PtSTe [P-3m1] / r2SCAN meta-GGA / density of states N(E) averaged over approximately EF ± 0.4 eV 0.388 states/eV per atom
ordered In1.5Ga0.5O3 [R3], neutral F in an interstitial position, 40-atom simulation cell, with respect to the elemental phases / RPBE (remark: doubtful: it includes the strain energy of another functional's geometry) / formation energy E_f 1.56 eV
Si3Ge5 [P-43m] / Tersoff (force field) / volume 21.6 A^3/atom
In5AlAs6 [P1] / HSE03 / calculated largest energy gap near the Fermi level 0.554 eV / calculated energy gap between occupied and unoccupied states 0.554 eV